- PtF₆ adsorbed on silicon-terminated PtSi(011) (lattice axes b < a < c) with a precoverage of 5.1 F per nm², 1.58 nm² cell: r2SCAN+rVV10//rev-vdW-DF2 (remark: the same calculation in rev-vdW-DF2 missed its lab check on clean surfaces; the surface itself rearranges; an adsorbed state may be short-lived) adsorption energy (negative if bound) -4.76 eV
- isolated neutral Re–Tl diatomic system, lowest electronic state found: scalar-relativistic r2SCAN energy of the next electron configuration found above the lowest (1.1 Å apart) 0.54 eV, energy of the next electron configuration found above the lowest (1.2 Å apart) 0.19 eV, energy of the next electron configuration found above the lowest (1.3 Å apart) 0.14 eV, energy of the next electron configuration found above the lowest (1.4 Å apart) 0.03 eV, energy of the next electron configuration found above the lowest (1.5 Å apart) 0.41 eV, energy of the next electron configuration found above the lowest (1.6 Å apart) 0.01 eV
- (100) surface of MgO, initially bare, where 2.8 O per nm² are each replaced by 2 F, recoil ejection of F from the surface, kick along the outward normal to the F atom, which has 4 F-Mg bonds to the surface and lies 2.01 Å below the highest atom, 1.41 nm² cell at 0 K, one trajectory after a recoil of 17.41 eV: r2SCAN molecular dynamics gain in potential energy (at 4.09 fs) 1.04 eV, gain in potential energy (at 8.42 fs) 3.75 eV, gain in potential energy (at 12.45 fs) 5.85 eV, gain in potential energy (at 17.79 fs) 5.45 eV, gain in potential energy (at 24.25 fs) 5.26 eV, gain in potential energy (at 29.97 fs) 6.33 eV
- amorphous In-Ga-Zn oxide (In:Ga:Zn = 3:2:1), In atom (neighbours O at 2.07, 2.10, 2.11, 2.11 and 2.26 Å; nearest metal Ga at 2.91 Å; 2.33 Å from the defect) at an O vacancy (charge +2; the missing O was bonded to 4 In; nearest metals In at 2.3 Å, In at 2.5 Å, In at 2.6 Å, In at 2.9 Å and In at 3.2 Å): LAK ΔSCF on r2SCAN geometries (remark: not checked against measurements; a learned potential made the glass; without the cell's charged background, about 0.2 eV higher per unit of positive charge) core-level In 3d binding-energy shift (relative to its element's mean in the defect-free film) 0.49 eV
- (111)-oriented SrTiO₃/BaZrO₃ perovskite superlattice, 2 and 2 cation planes in turn, stress-free, space group P1, pseudocubic axes a ≤ b ≤ c, single domain at 0 K and fixed strain: LDA (remark: the same calculation in r2SCAN+rVV10 missed its lab check; functionals disagree on how polar it is; the cell is polar, so this may be a frozen ferroelectric's response; omits the quantum motion that keeps real SrTiO3 non-polar) mean static permittivity 170, static permittivity normal to the layers 96.8, static permittivity along a 188, static permittivity along b 188, static permittivity along c 134
- amorphous Ga-Zn oxide (Ga:Zn = 2:1), O atom (bonded to 2 Ga and 1 Zn; 3.12 Å from the defect) at an O vacancy (charge 0; the missing O was bonded to 2 Ga and 1 Zn; nearest metals Ga at 1.2 Å, Ga at 1.5 Å, Zn at 2.7 Å, Ga at 3.5 Å and Zn at 3.6 Å): r²SCAN (remark: such values missed their lab check; a learned potential made the glass; includes a lasting rearrangement of the glass) quadrupole coupling C_Q of ¹⁷O 6.90 MHz, field-gradient asymmetry η 0.27
- hydroxylated α-Al₂O₃(0001) (15.3 bridging OH/nm²), band of the Al-O stretch of OH bonded to two Al and Ru (one mode per cell) at the reacting site after the step Ru(chd)(CO)3 → Ru(chd)(CO)2* + CO (chd = 1,3-cyclohexadiene), 1.4 nm² cell: rev-vdW-DF2 (remark: the product may have lower forms) mean length of the stretching bonds 1.877 Å
- aminated monoclinic HfO2(001), with 3.8 bridging NH2 and 3.8 bridging OH per nm², then modified (added HF: 0.9 per nm²), recoil ejection of F from the surface, kick along the outward normal to the F atom, which has 2 F-Hf bonds to the surface and lies 1.60 Å below the highest atom, 1.06 nm² cell at 0 K: r²SCAN mean length of its F-Hf bonds to the surface (before the kick) 2.15 Å, Bader charge of the kicked F (before the kick) -0.77 e, mean Bader charge of the Hf bonded to it (before the kick) 2.64 e
- a shorted capacitor of wurtzite Al0.67Sc0.33N (0001) between Pt(111) electrodes, 8 cation planes thick, ordered alloy with zigzag chains of the rarer cation, fcc Pt strained to fit the film, abrupt single-domain model, with Hf in place of all the outermost cations at its top interface, polarized toward the top interface, planes counted from the interface that the polarization points away from: r2SCAN+rVV10 (remark: not checked against measurements) mean cation Bader charge in cation plane 7 2.24 e, mean cation Bader charge in cation plane 8 2.09 e
- non-crystalline In–Ga–Zn oxide with [In]:[Ga]:[Zn] = 4:1:1, H atom (neighbours In at 1.82 Å (which has 4 O), In at 1.82 Å (2 O); nearest O at 2.45 and 2.66 Å) at an O vacancy holding one H (charge -1; as H on metal; the missing O was bonded to 3 In; nearest metals In at 1.4 Å, In at 2.2 Å, In at 2.6 Å, In at 3.6 Å and Ga at 3.8 Å): LAK on r2SCAN geometries (remark: such values missed their lab check, which had only other elements; a learned potential made the glass; metals trap two of the electrons, and in HSE06 such forms are almost never as stable as charge +1; includes a lasting rearrangement of the glass) quadrupole coupling C_Q of ²H 0.084 MHz, field-gradient asymmetry η 0.17
- BP (space group F4̄3m), indium on the boron sublattice at the P-core 30° Shockley partial dislocation, Burgers vector 1/6⟨112⟩, line along ⟨110⟩, glide plane (111), core structure: glide set, with its core atoms paired along the line, one defect per 12.8 Å of line: dielectric-dependent r2SCAN hybrid on r2SCAN geometries (remark: the same calculation in r2SCAN missed its lab check in Si) binding energy to the dislocation (positive if they attract, charge 0) 1.48 eV
- AlN:O (P63mc, [O] = 1.3×10²¹ cm⁻³, 2.78% of N sites), periodic array of neutral dopants, at the undoped r2SCAN lattice, no spin-orbit coupling: HSE06 on r2SCAN geometries (remark: not checked against measurements) shift on doping of the lowest level into which the conduction band edge splits -0.402 eV, spectral weight of the lowest level into which the conduction band edge splits 87 %, shift on doping of the second-lowest level into which the conduction band edge splits 0.950 eV, spectral weight of the second-lowest level into which the conduction band edge splits 12 %
- bare siloxane-reconstructed α-quartz SiO₂(0001), etch step (*O)3SiF + HF(g) + NH3(g) → (*O)2SiF2 + *OH + NH3(g) (HF breaking the Si-O back bond, with NH3 as the proton's relay; once the site has reacted with 1 HF), 1.44 nm² cell: HSE06-D3(BJ)//r2SCAN+rVV10 with a ωB97M-V cluster correction (remark: not checked against measurements) co-adsorption energy of both molecules before reaction (negative if bound) -0.90 eV, reaction energy (from the separated reactants to the separated products) -0.22 eV, reaction energy (from the separated reactants to the adsorbed products, before desorption) -0.73 eV, desorption energy of the gaseous product 0.51 eV
- Cu (space group Fm3̄m), ordered Mo-for-Cu substitution (1 per 16 Cu sites), neutral Cu15Mo cell of symmetry Im-3m, in tension along [110], other stresses relaxed: RPBE true tensile stress (at 10% tensile strain) 3.10 GPa
- InGaZnO4 (space group P2/m), interstitial N, Ga and Zn ordered in rows, charge 0, spin 1/2, about Cs symmetry, nucleus: N with 1 O at 1.34 Å, 1 Ga at 1.91 Å and 1 In at 2.18 Å, part of the defect and with the most spin: HSE06 isotropic ¹⁴N hyperfine coupling a 30.1 MHz, axial ¹⁴N hyperfine coupling b (A∥ = a + 2b) 38.4 MHz, quadrupole coupling eQVzz/h of ¹⁴N -5.11 MHz, field-gradient asymmetry η 0.64, net spin on the atom (in its Voronoi cell) 0.748 electrons, net s spin on the atom (in its PAW sphere) 0.020 electrons
- hexafluoroacetylacetone (enol form) adsorbed on clean Ta(110), coverage 0.81 per nm², intact: vdW-DF2 shortest bond from adsorbate O to surface Ta 2.15 Å
- beta-Si₃N₄ (space group P6₃/m), titanium-on-silicon substitution neighboring a phosphorus-on-silicon substitution (Ti_Si–P_Si), charge -2, spin 1/2, about C1 symmetry, nucleus: P with 3 N at 1.66 to 1.77 Å, part of the defect, 3.25 Å from the atom with the most spin: DD-PBE0 on HSE06 geometries (remark: the isotropic part lacks core polarization) isotropic ³¹P hyperfine coupling a 42.5 MHz, axial ³¹P hyperfine coupling b (A∥ = a + 2b) 6.18 MHz
- tetragonal (P4mm) PbTiO₃(001) sandwiched between short-circuited Au(001) electrodes, 17 cation planes thick, ending in TiO2, fcc Au strained to fit the film, abrupt single-domain model: PBEsol on r2SCAN+rVV10 geometries (remark: the same calculation in r2SCAN+rVV10 missed its lab check; the electrode is strained by up to 5.7%; sensitive to the k-mesh; a band edge is near the Fermi level in r2SCAN+rVV10, so carriers may spill into the film; includes any change in the interface's bonding) change in the electron barrier on polarization switching (pointing away from the electrode minus toward it) 0.83 eV
- Pt(111) with one top-layer Pt atom replaced by Nb: r2SCAN+rVV10 on rescaled rev-vdW-DF2 geometries (remark: the same calculation in rev-vdW-DF2 missed its lab check on pure metals) substitution energy (Nb taken from solid Nb, Pt returned to solid Pt) -2.64 eV, segregation energy (from the like site 4.6 Å deep, negative if this site is favored) 1.00 eV
- non-crystalline In–Ga–Zn oxide with [In]:[Ga]:[Zn] = 5:1:3, Zn atom (bonded to 4 O; 2.16 Å from the defect) at an O vacancy (charge +2; the missing O was bonded to 1 In and 3 Zn; nearest metals Zn at 2.2 Å, In at 2.2 Å, Zn at 2.3 Å, Zn at 2.3 Å and In at 2.8 Å): HSE06 on r2SCAN geometries (remark: such values missed their lab check; a learned potential made the glass) quadrupole coupling C_Q of ⁶⁷Zn 38.5 MHz
- GaP, gallium interstitial (Gaᵢ), net spin 1 μB at charge 0 and 0 μB at charge -1: r²SCAN (remark: one charge is never the lowest (negative U)) mass-weighted displacement ΔQ between the charge states (0/-1) 3.42 amu^½ Å, largest displacement of an atom between the charge states (0/-1) 0.33 Å
- clean iridium (111) surface, ordered monolayer of the phosphonic acid C11H26NO3P (R-PO(OH)2 → RPO3H* + ½ H2, R = 11-aminoundecyl), 3.93 molecules per nm², 1 per cell: rev-vdW-DF2 number of gauche bonds in the tails 0 per cell, mean number of bonds to the surface 2 per molecule, mean bond length from the molecule's O to the surface's Ir 2.16 Å
- product complex of the gas-phase ligand exchange MoOCl3 + Al(N(CH3)2)3 → MoO(N(CH3)2)Cl2 + Al(N(CH3)2)2Cl, doublet: ωB97X-D3(BJ) Al-Cl distance (bond that the reaction forms) 2.13 Å, Al-Cl Mayer bond order (bond that the reaction forms) 1.16
- interstitial H near SiO₂ on the (0001)/(000-1) faces of 4H-SiC, model 3, 4.9 Å into the 4H-SiC from interface 1, the Si face, (0001), of 4H-SiC against SiO2, bonded to 1 C + 1 Si at charge +1, bonded to 3 Si at charge -1, Fermi level at the VBM of 4H-SiC, against H2 molecules: HISS (remark: one site in one model; not checked against measurements) formation energy (charge +1) 0.30 eV, formation energy (charge 0) 3.14 eV, formation energy (charge -1) 4.67 eV
- Os (space group P6₃/mmc), self-supporting film (orientation (0001), thickness 1.08 nm), 5 atomic layers, with 7.7 F atoms/nm² adsorbed in an ordered layer on the top face: r²SCAN height of F above the film's highest atom 1.93 Å, shortest distance from adsorbed F to Os 1.93 Å
- 2×1-reconstructed Si(001) with rebonded SB steps, otherwise H-terminated, reaction Br* + H* → HBr(g) (recombinative desorption) at the two atoms of the upper terrace's last dimer (Si-Br and Si-H), 4.73 nm² cell: HSE06-D3(BJ)//r2SCAN+rVV10 with a ωB97M-V cluster correction (remark: r2SCAN+rVV10 missed its lab check on barriers; a structure isn't fully relaxed; no saddle was found) activation barrier 3.13 eV
- HfZrO₄ (space group Pc), titanium-on-hafnium substitution neighboring a magnesium-on-hafnium substitution (Ti_Hf–Mg_Hf), polar orthorhombic phase, Hf and Zr in alternate (001) planes, charge -1, spin 1/2, about C1 symmetry, nucleus: Mg with 6 O at 2.08 to 2.34 Å, part of the defect, 2.1 Å from the atom with the most spin: PBEsol on HSE06 geometries (remark: this charge is never the stable one) quadrupole coupling eQVzz/h of ²⁵Mg 4.91 MHz, net spin on the atom (in its Voronoi cell) -0.004 electrons
- InAs (space group F4̄3m), under a constant hydrostatic tension of 2 GPa, in shear on (111) along [11-2], other stresses relaxed, stress and strain counted from the hydrostatic state: r²SCAN strain normal to the plane (at 1.4% shear strain) 0.0 %, strain normal to the plane (at 3.5% shear strain) 0.0 %, strain normal to the plane (at 7% shear strain) 0.0 %, strain normal to the plane (at 10.5% shear strain) 0.0 %, strain normal to the plane (at 14% shear strain) 0.0 %, strain normal to the plane (at 17.5% shear strain) 0.0 %
- rhombohedral MoS₂, potassium at an interstitial site (Kᵢ): r2SCAN+rVV10 Bader charge of the K atom (defect charge +1) 0.72 e
- As dangling bond (backed by one As, one Ga and one In) with added O near the interface of Al₂O₃ on As-terminated In₀.₅Ga₀.₅As(001), 0.9 Å into the In0.5Ga0.5As from interface 1, the upper As-terminated (001) face of In0.5Ga0.5As against Al2O3: HISS (remark: one site in one model; the carrier is trapped on other atoms nearby; the site was built around H, so may be tight; a lower structure may be missing; the passivant also bonds to other atoms; not checked against measurements) binding energy (positive if bound) relative to a free O atom (charge 0 before and after) 4.36 eV, binding energy (positive if bound) relative to a free O atom (Fermi level at the VBM of In0.5Ga0.5As) 5.11 eV
- zinc-blende GaAs (space group F-43m), vacancy of As next to interstitial H, net spin 1 μB at charge +1 and 0 μB at charge 0: HISS (remark: one charge is never the lowest (negative U); such values missed their lab check) vertical emission energy if radiative (electron capture at charge +1) 0.33 eV, vertical photoionization energy (hole release from charge +1) 1.39 eV
- Ta₂N (space group P3̄1m), vacancy-assisted chromium migration, on Ta's site, paired with a vacancy of Ta: PBEsol on r2SCAN geometries (remark: not checked against measurements) solute-vacancy binding energy (positive if they attract) 0.37 eV